scandium cobalt germanide ScCoGe (P6̄2m)
functional: PBEsol
cell length a: 6.365 angstrom
lattice constant c: 3.777 angstrom
theoretical density: 6.636 g/cm3
mean nearest-neighbor separation: 2.518 angstrom
closest atom–atom distance: 2.409 angstrom

Ga₇As₂Sb₅ (I4̄m2), point defect Ge(Sb) (site 3 of 3), on 1 of 10 sublattice sites
functional: r2SCAN
cell length a: 4.212 angstrom
lattice constant c: 41.95 angstrom
average distance from the impurity site to the 4 nearest atoms: 2.456 angstrom
atomic volume change ΔΩ/Ω0: -1.654 %

molybdenum rhenium sulfide MoReS₄ (Cm)
functional: r²SCAN+D3(BJ)
cell length a: 15.37 angstrom
cell parameter along the b axis: 3.098 angstrom
lattice constant c: 11.34 angstrom
theoretical density: 6.364 g/cm3
mean nearest-neighbor separation: 2.370 angstrom
conventional unit-cell parameter β: 127.5 deg

magnesium silver zinc selenide MgAgZn₂Se₄ (I4̄2m), point defect Hg(Zn), on 1 of 8 sublattice sites
functional: r2SCAN
cell length a: 5.699 angstrom
lattice constant c: 12.22 angstrom
average distance from the impurity site to the 4 nearest atoms: 2.637 angstrom
atomic volume change ΔΩ/Ω0: 1.667 %

ordered Cs₀.₅Rb₀.₅S (Imm2), point defect Se(S), 12.5% Se substitution
functional: HSE06
cell length a: 5.154 angstrom
cell parameter along the b axis: 7.232 angstrom
lattice constant c: 8.926 angstrom
average nearest-neighbor distance at the doped site: 2.252 angstrom
atomic volume change ΔΩ/Ω0: 1.750 %

stannite-type copper zinc germanium selenide, point defect Hg(Zn), on 1 of 4 sublattice sites
functional: r2SCAN
cell length a: 5.633 angstrom
lattice constant c: 11.16 angstrom
average distance from the impurity site to the 4 nearest atoms: 2.649 angstrom
atomic volume change ΔΩ/Ω0: 1.706 %

Ge₅Si₂ (R3m)
functional: r2SCAN
cell length a: 3.961 angstrom
lattice constant c: 67.88 angstrom

yttrium rhodium boride YRh₃B₂ (P6/mmm), point defect C(B), on 1 of 12 sublattice sites
functional: r2SCAN
cell length a: 5.368 angstrom
lattice constant c: 3.137 angstrom
average distance from the impurity site to the 6 nearest atoms: 2.152 angstrom
atomic volume change ΔΩ/Ω0: -0.228 %

intermetallic Hf₄FePt (P4/mcc)
functional: r2SCAN
cell length a: 6.373 angstrom
lattice constant c: 5.606 angstrom
theoretical density: 14.07 g/cm3
mean nearest-neighbor separation: 2.669 angstrom
closest atom–atom distance: 2.642 angstrom

Pb8S3SeTe4 (R-3m)
functional: r2SCAN
cell length a: 8.880 angstrom
lattice constant c: 21.71 angstrom

hafnium zirconium niobium sulfide Hf₂ZrNbS₈ (P3̄m1), point defect Sb(S) (site 1 of 4), on 1 of 24 sublattice sites
functional: r²SCAN+D3(BJ)
cell length a: 3.588 angstrom
lattice constant c: 23.43 angstrom
average distance from the impurity site to the 3 nearest atoms: 2.901 angstrom
atomic volume change ΔΩ/Ω0: 0.333 %

chalcopyrite CuGaSe2 (I-42d), Si substituting for Ga, 1 in 8
functional: r2SCAN
cell length a: 5.619 angstrom
lattice constant c: 11.12 angstrom
average distance from the impurity site to the 4 nearest atoms: 2.452 angstrom
atomic volume change ΔΩ/Ω0: 0.500 %

mercury zinc sulfide HgZn₅S₆ (P3m1), point defect Cl(S) (site 5 of 6), on 1 of 24 sublattice sites
functional: r2SCAN
cell length a: 3.861 angstrom
lattice constant c: 19.33 angstrom
average distance from the impurity site to the 4 nearest atoms: 2.576 angstrom
atomic volume change ΔΩ/Ω0: 1.281 %

Lu2GeSiO7 (Cm)
functional: r2SCAN
cell length a: 6.813 angstrom
cell parameter along the b axis: 8.911 angstrom
lattice constant c: 4.839 angstrom

alpha-zinc orthovanadate, point defect In(Zn) (site 1 of 2), on 1 of 6 sublattice sites
functional: r2SCAN
cell length a: 6.093 angstrom
cell parameter along the b axis: 11.57 angstrom
lattice constant c: 8.383 angstrom
average distance from the impurity site to the 6 nearest atoms: 2.155 angstrom
atomic volume change ΔΩ/Ω0: 2.612 %

germanium diselenide (I4̄2d), point defect Si(Ge), on 1 of 16 sublattice sites
functional: r2SCAN
cell length a: 5.956 angstrom
lattice constant c: 9.507 angstrom
average distance from the impurity site to the 4 nearest atoms: 2.286 angstrom
atomic volume change ΔΩ/Ω0: -0.376 %